Computed values

Fe1 Pt1 Si1 [Pnma] by r2SCAN -> shear modulus 59 GPa, Young's modulus 157 GPa